Simulation summary

Crystal & Space group & System & Functional & E(2+/+) - E$_{VBM}$ [eV] & E$_{CBM}$ - E(2+/+) [eV] & E(+/0) - E$_{VBM}$ [eV] & E$_{CBM}$ - E(+/0) [eV] \\
\hline
HgCdTe2 & Pmn21 & interstitial Te & HSE06 hybrid DFT & 0.26 & 0.46 & 0.29 & 0.43 \\